DFT results

We ran PBE0-D3(BJ)//ωB97X-D3(BJ) on gaseous TeI2 (name: tellurium diiodide) (remark: not checked against measurements; probably a little low, as the bonds to iodine come out too short) and found that its vertical first electron affinity is 1.38 eV and its anion VDE is 3.29 eV.
When the reaction NH2* + H* → NH3(g) (recombinative desorption) at two neighbouring top atoms (Ga-NH2 and Ga-H) on otherwise H-covered GaN(0001), with one Al atom in the nearest like top site that isn't bonded to the site (H on three top atoms in four, 1.05 nm² cell) is calculated with transition-state theory on ωB97M-V//r2SCAN+rVV10 (remark: r2SCAN+rVV10 missed its lab check on barriers; the products lie above the transition state; the surface rearranged as it relaxed), the base-10 logarithm of the rate constant (s⁻¹) at 700 °C, with the start of the path as the reference state is 4.0, the base-10 logarithm of the rate constant (s⁻¹) at 900 °C, with the start of the path as the reference state is 5.7 and the base-10 logarithm of the rate constant (s⁻¹) at 1100 °C, with the start of the path as the reference state is 6.9.
We ran r2SCAN on an O atom (neighbours Ga at 1.93 Å (which has 5 O), Zn at 2.15 Å (4 O), In at 2.23 Å (6 O), In at 2.23 Å (4 O); 2.47 Å from the defect) at an O vacancy (charge +2; the missing O was bonded to 1 In, 1 Ga and 1 Zn; nearest metals Ga at 2.1 Å, Zn at 2.1 Å, In at 2.5 Å, Ga at 3.0 Å and Zn at 3.4 Å) in amorphous InGaZnO4 (remark: not checked against measurements; a learned potential made the glass; without the cell's charged background, about 0.2 eV higher per unit of positive charge; with the core hole its sign may differ) and found that its initial-state ΔBE(O 1s) vs. the O mean in the defect-free film is 0.68 eV and its O 1s binding energy shift in the initial-state approximation, relative to the same atom without the defect is 1.02 eV.
We ran RPBE on rescaled r2SCAN geometries on a freestanding [10$\bar{1}$0]-oriented nanowire, 0.45 nm in diameter, of NbSi$_2$ (niobium silicide) (P6$_2$22) (Nb$_3$Si$_6$ per period, 9 atoms in total) (remark: this method missed its lab check on elements' work functions; partly reconstructed from the ideal cut) and found that its work function is 4.44 eV.
We ran rev-vdW-DF2 on adsorbed atomic I on Si-terminated IrSi(011) (cell with b < a < c) and found that its adsorption-induced change in zero-point energy is 0.01 eV, its net QTAIM charge on the adsorbate is -0.47 e, its ΔΦ$_{ads}$ at an area of 1.57 nm² per adsorbate is 0.18 eV and its highest harmonic vibrational frequency of the adsorbate is 137 1/cm.
We ran harmonic transition-state theory on rev-vdW-DF2 on CH$_3$NH$_2$(ads) → CH$_2$NH$_2$(ads) + H(ads) on Si-terminated NiSi$_2$(111) (remark: this method missed its lab check on barriers) and found that its log10 k$_{fwd}$ (s⁻¹) at 200 °C is -6.6, its log10 k$_{fwd}$ (s⁻¹) at 300 °C is -3.1, its log10 k$_{fwd}$ (s⁻¹) at 400 °C is -0.6, its log10 of the reverse reaction rate per site in s⁻¹ at unit coverages and 300 °C is -1.4 and its log10 of the reactive sticking coefficient at 300 °C is -10.9.
We ran HSE06-D3(BJ)//r2SCAN+rVV10 with a ωB97M-V cluster correction on the etch step (*CH2)SiF2(CH3) + HF(g) + NH3(g) → *CH3 + NH3(g) + SiF3(CH3)(g) (HF breaking the last Si-C back bond, with NH3 as the proton's relay) on α-cristobalite SiO2(101) with 4.9 single silanols per nm² (1.63 nm² cell) (remark: r2SCAN+rVV10 missed its lab check on barriers; a higher saddle may lie on the way; the saddle covers only a later part of the step) and found that its energy of the transition state with respect to the infinitely separated reactants is 0.18 eV.
We ran HSE06 on a substitutional As impurity at the O site in sapphire (Al$_2$O$_3$) (ground-state structure at each charge state q) (remark: the supercell may bias an open shell's anisotropy; not checked against measurements) and found that its defect level E(0/-1) − E$_v$, hydrostatic strain with ΔV/V₀ = -1.5% is 4.737 eV, its defect level E(0/-1) − E$_v$, hydrostatic strain with ΔV/V₀ = +1.5% is 4.589 eV, its defect level E(0/-1) − E$_v$, (001) biaxial strain of -2% is 4.760 eV, its defect level E(0/-1) − E$_v$, (001) biaxial strain of +2% is 4.374 eV, its Fermi level above E$_V$ at which the stable charge state changes between 0 and -1, for the lowest-energy defect orientation at -1% strain under uniaxial stress along [100] is 4.672 eV and its Fermi level above E$_V$ at which the stable charge state changes between 0 and -1, for the lowest-energy defect orientation at +1% strain under uniaxial stress along [100] is 4.624 eV.
When the splitting of surface-bound SiN into adsorbed nitrogen and silicon atoms on Mo(321) is calculated with harmonic transition-state theory on r2SCAN+rVV10//rev-vdW-DF2 (remark: the same calculation in rev-vdW-DF2 missed its lab check on barriers; the barrier may be too low, as DFT didn't follow the whole path), the log10 k$_{fwd}$ (s⁻¹) at 200 °C is 8.2, the log10 k$_{fwd}$ (s⁻¹) at 300 °C is 9.0, the log10 k$_{fwd}$ (s⁻¹) at 400 °C is 9.6 and the log10 of the reverse reaction rate per site in s⁻¹ at unit coverages and 300 °C is 4.5.
When an isolated slab with 4 metal-atom layers built from bulk P42/nmc HfO$_2$ in the (001) orientation (indices based on a 3.6 × 3.6 × 5.2 Å unit cell, F substituted for 2 O per 25 Å² on each face, 2 F per O removed) is calculated with r2SCAN+rVV10 (remark: not checked against measurements; the film left that phase as it relaxed, and what it became depends on the search), the average net cation charge from Bader analysis in cation layer 1 from the surface, mean of both surfaces is 2.78 e and the average net cation charge from Bader analysis in cation layer 2 from the surface, mean of both surfaces is 2.67 e.
When Rh at an Mo site in a-MoN (site-averaged) is calculated with r2SCAN (remark: a learned potential made the glass), the electrons lost by Rh according to Bader charge analysis is 0.37 e, the Rh Bader volume is 13.9 Å³, the local magnetic moment of Rh is 0.0 μ_B and the shortest interatomic distance from Rh is 2.05 Å.
When the complex formed by a substitutional F impurity at the O site and a substitutional N impurity at the O site in rutile GeO$_2$ (ground-state structure at each charge state q) is calculated with r2SCAN (remark: not checked against measurements), the lowest principal value of the force dipole tensor at defect charge q = 0 (positive when it dilates the crystal) is 1.4 eV, the middle principal value of the elastic dipole tensor P$_{ij}$ at q = 0 (positive = expands the crystal) is 5.9 eV and the highest principal component of the elastic dipole tensor, P$_{max}$ (charge state 0, positive for expansion of the host) is 9.2 eV.